Computed values

Task: estimate the DFT (r2SCAN) result for a neutral Mg vacancy in LiMgAs (F-43m) (48-atom cell) (remark: doubtful: the moment doesn't fit the electron count, so bands are partly filled on this k-mesh).
Answer: net spin moment of the cell 0.885 μB and largest spin moment on one atom 0.063 μB